Q: What does DFT (PBEsol) give for a (100)-oriented surface of tetragonal Gd₂BiO₂ (I4/mmm, No. 139) (3.9 Å slab)?
A: The average nearest-neighbor distance is 2.364 Å, the z_max − z_min of the slab's atomic positions is 2.837 Å and the separation of the closest pair of atoms is 2.137 Å.

Q: What does r2SCAN meta-GGA give for a (110)-oriented surface of tetragonal WMo₂Co₂ (I4mm, No. 107) (10.9 Å slab)?
A: The average nearest-neighbor distance is 2.528 Å, the z_max − z_min of the slab's atomic positions is 8.835 Å and the separation of the closest pair of atoms is 2.425 Å.

Task: estimate the r2SCAN meta-GGA result for a (110)-oriented surface of tetragonal Zr₂Al₃ (P4/m, No. 83) (4.7 Å slab).
Answer: average nearest-neighbor distance 2.763 Å, z_max − z_min of the slab's atomic positions 3.314 Å and separation of the closest pair of atoms 2.716 Å

Q: What does r2SCAN meta-GGA give for a (110)-oriented surface of L10 VPt (5.7 Å slab)?
A: The average nearest-neighbor distance is 2.630 Å, the z_max − z_min of the slab's atomic positions is 3.718 Å and the separation of the closest pair of atoms is 2.608 Å.

Task: estimate the r2SCAN meta-GGA result for a (112̄0)-oriented surface of hexagonal HfZrPd₄In₂ (P6̄m2, No. 187) (6.7 Å slab).
Answer: average nearest-neighbor distance 2.697 Å, z_max − z_min of the slab's atomic positions 5.083 Å and separation of the closest pair of atoms 2.625 Å

Task: estimate the r2SCAN meta-GGA result for the (100) surface of CoPd2 (C2/m) (4.8 Å film).
Answer: average nearest-neighbor distance 2.485 Å, z_max − z_min of the slab's atomic positions 4.139 Å and separation of the closest pair of atoms 2.408 Å

Task: estimate the DFT (PBEsol) result for a (110)-oriented surface of tetragonal Fe₂PtAl₃ (P4/mmm, No. 123) (8.2 Å slab).
Answer: average nearest-neighbor distance 2.492 Å, z_max − z_min of the slab's atomic positions 6.529 Å and separation of the closest pair of atoms 2.449 Å

Q: What does r2SCAN meta-GGA give for a (010)-oriented surface of orthorhombic SrPdNiGa₅ (Imm2, No. 44) (14.2 Å slab)?
A: The average nearest-neighbor distance is 2.513 Å, the z_max − z_min of the slab's atomic positions is 13.18 Å and the separation of the closest pair of atoms is 2.267 Å.